Computed values

| formula | symmetry | theory | result |
|---|---|---|---|
| Ba$_2$PbUO$_6$ | Fm$\bar{3}$m, #225 | r2SCAN | nearest-neighbour bond length d(U–O) 2.07 Å; nearest-neighbour bond length d(Pb–O) 2.41 Å; nearest-neighbour bond length d(Ba–O) 3.17 Å |
| Sc2NiIn | P4/mmm | r2SCAN | nearest-neighbour bond length d(Sc–Ni) 2.74 Å; nearest-neighbour bond length d(Sc–In) 3.13 Å |